DFT results

Within r2SCAN, hcp Ru Σ7 (21-30)[0001] symmetrical tilt grain boundary with Ni impurity (solute swapped for a Ru atom 2.0 Å from the plane of the boundary, one per 0.61 nm² of boundary area) (remark: this method missed its lab check) is found to have a segregation energy from a substitutional site in bulk Ru (negative if bound) of -0.37 eV.